DFT results

- CaAs in P-62m: DFT (r2SCAN) bulk modulus 50 GPa